DFT results

Task: estimate the HSE06 with spin–orbit coupling result for conduction-band electrons in Ni3Ca4C5 (space group C2/m).
Answer: S (300 K, doping 1e+18 cm⁻³) 0 uV/K and S (300 K, doping 1e+19 cm⁻³) 0 uV/K

Q: What does r2SCAN with spin–orbit coupling give for holes in the valence band of C8H7CuO2S (space group Pc)?
A: The S (300 K, doping 1e+18 cm⁻³) is 496 uV/K, the S (300 K, doping 1e+19 cm⁻³) is 298 uV/K and the S (300 K, doping 1e+20 cm⁻³) is 105 uV/K.

Task: estimate the r2SCAN with spin–orbit coupling result for holes in the valence band of Cd4HgTe5 (space group R3m) (remark: The undoped crystal's own electrons and holes change the coefficient by 10 μV/K or more up to 10¹⁸ per cm³ at 600 K and up to 10¹⁹ at 900 K, and the second set's often at heavier doping and lower temperature too. Those values, of which some even have their sign reversed, hang on the gap, and on giving electrons and holes the same relaxation time. r2SCAN usually makes a gap too narrow. HSE06 gives these bands a gap of 0.75 eV).
Answer: S (300 K, doping 1e+21 cm⁻³) 27 uV/K

Task: estimate the HSE06 with spin–orbit coupling result for holes in CsCu2ICl2 (space group P21/m).
Answer: S (300 K, doping 1e+18 cm⁻³) 616 uV/K, S (300 K, doping 1e+19 cm⁻³) 418 uV/K, S (300 K, doping 1e+20 cm⁻³) 228 uV/K and S (300 K, doping 1e+21 cm⁻³) 64 uV/K

Task: estimate the r2SCAN with spin–orbit coupling result for conduction-band electrons in SnNS (space group P21/c).
Answer: S (300 K, doping 1e+21 cm⁻³) -47 uV/K

Q: What does HSE06 with spin–orbit coupling give for holes in the valence band of Bi2Ba4O (space group P21/m)?
A: The S (300 K, doping 1e+21 cm⁻³) is 24 uV/K.

Task: estimate the r2SCAN with spin–orbit coupling result for conduction-band electrons in GaInZn2O5 (space group P63/mmc).
Answer: S (300 K, doping 1e+20 cm⁻³) -33 uV/K

Task: estimate the HSE06 with spin–orbit coupling result for holes in the valence band of Pd2OF2 (space group I41/amd) (remark: The holes are so heavy that they may hop rather than move in bands, which the calculation assumes).
Answer: S (300 K, doping 1e+18 cm⁻³) 776 uV/K, S (300 K, doping 1e+19 cm⁻³) 578 uV/K, S (300 K, doping 1e+20 cm⁻³) 382 uV/K and S (300 K, doping 1e+21 cm⁻³) 200 uV/K